Simulation summary

At the r2SCAN+rVV10, averaged at 300 K level, calcium hafnium sulfide (CaHfS3) in Cmcm, no. 63 shows a mean hole mass of 0.52 mₑ. According to r2SCAN+rVV10, averaged at 300 K, ZnAlSbSe in Pmm2 has a mean hole mass of 0.32 mₑ. At the a calculation of effective masses (r2SCAN on HSE06's structure, without spin-orbit coupling) level, K2MgTa2O7 in R-3m, no. 166 shows a mean hole mass of 3.25 mₑ, a density-of-states mass of the electrons of 0.64 mₑ, an electron mass in the lightest direction of 0.62 mₑ, an electron mass in the heaviest direction of 0.67 mₑ, an electrons' distance to the next band at their edge of 1.52 eV and a density-of-states mass of the holes of 4.89 mₑ. At the r2SCAN, averaged at 300 K level, Pb2InSbO6 in R3 shows a mean hole mass of 2.03 mₑ.